Calculations on t-phase ZrO$_{2}$ (P42/nmc) with 6.25% Gd (cation-site basis) and 1.56% compensating O vacancies (O-site basis) (Zr$_{30}$Gd$_{2}$O$_{63}$ SQS supercell, one configuration, matched to the polar phase's (111) plane at +1% biaxial strain, own lowest-energy orientation) with r2SCAN+rVV10 yield an ECN(Gd) of 7.7, a mean bond length at Gd sites of 2.350 Å, an ECN(Zr) of 6.5, a mean bond length at Zr sites of 2.153 Å, an ECN(O) of 3.3 and a mean bond length at O sites of 2.162 Å.

Calculations on monoclinic (P21/c) HfO2 with Gd on 6.25% of the cation sites and compensating vacancies on 1.56% of the O sites (stress-free, one quasi-random Hf30Gd2O63 cell) with r2SCAN+rVV10 yield an ECN(Gd) of 6.8, a mean bond length at Gd sites of 2.290 Å, an ECN(Hf) of 6.6, a mean bond length at Hf sites of 2.123 Å, an ECN(O) of 3.4 and a mean bond length at O sites of 2.130 Å.

Calculations on antipolar orthorhombic (Pbca) ZrO2 with Gd on 12.5% of the cation sites and Nb on 12.5% of the cation sites (stress-free, one quasi-random Zr24Gd4Nb4O64 cell) with r2SCAN+rVV10 yield an ECN(Gd) of 6.8, a mean bond length at Gd sites of 2.290 Å, an ECN(Zr) of 6.8, a mean bond length at Zr sites of 2.151 Å, an ECN(Nb) of 6.5 and a mean bond length at Nb sites of 2.047 Å.

Calculations on monoclinic HfO$_{2}$ of space group P21/c doped with Gd (6.25% of cation sites) and Si (3.12% of cation sites), compensated by vacancies on 1.56% of O sites (0 GPa, Hf$_{29}$Gd$_{2}$SiO$_{63}$ quasirandom supercell, single configuration) with r2SCAN+rVV10 yield an ECN(Gd) of 6.6, a mean bond length at Gd sites of 2.274 Å, an ECN(Hf) of 6.5, a mean bond length at Hf sites of 2.119 Å, an ECN(Si) of 4.0 and a mean bond length at Si sites of 1.677 Å.

With r2SCAN+rVV10, we obtain for monoclinic (P21/c) HfO2 with Gd on 6.25% of the cation sites and compensating vacancies on 1.56% of the O sites (clamped to the polar phase's (111) plane at -2% biaxial strain, in its own lowest orientation, one quasi-random Hf30Gd2O63 cell) (remark: the monoclinic phase is strongly distorted) an ECN(Gd) of 6.7, a mean bond length at Gd sites of 2.312 Å, an ECN(Hf) of 6.3, a mean bond length at Hf sites of 2.112 Å, an ECN(O) of 3.3 and a mean bond length at O sites of 2.123 Å.

Calculations on non-polar orthorhombic (Pbcn) HfO2 with Gd on 3.12% of the cation sites and Nb on 3.12% of the cation sites (stress-free, one quasi-random Hf30GdNbO64 cell) with r2SCAN+rVV10 yield an ECN(Gd) of 5.8, a mean bond length at Gd sites of 2.257 Å, an ECN(Hf) of 5.8, a mean bond length at Hf sites of 2.080 Å, an ECN(Nb) of 5.6 and a mean bond length at Nb sites of 1.987 Å.

With r2SCAN+rVV10, we obtain for monoclinic (P21/c) Hf0.5Zr0.5O2 with Gd on 6.25% of the cation sites and compensating vacancies on 1.56% of the O sites (stress-free, one quasi-random Hf15Zr15Gd2O63 cell) an ECN(Gd) of 6.8, a mean bond length at Gd sites of 2.294 Å, an ECN(Hf) of 6.6, a mean bond length at Hf sites of 2.124 Å, an ECN(Zr) of 6.6 and a mean bond length at Zr sites of 2.138 Å.

With r2SCAN+rVV10, we obtain for polar orthorhombic (Pca21) Hf$_{0.5}$Zr$_{0.5}$O$_{2}$ with Gd on 6.25% of the cation sites and compensating vacancies on 1.56% of the O sites ((001) film, -2% biaxial strain, one Hf$_{15}$Zr$_{15}$Gd$_{2}$O$_{63}$ SQS) an ECN(Gd) of 6.4, a mean bond length at Gd sites of 2.279 Å, an ECN(Hf) of 6.7, a mean bond length at Hf sites of 2.116 Å, an ECN(Zr) of 6.6 and a mean bond length at Zr sites of 2.126 Å.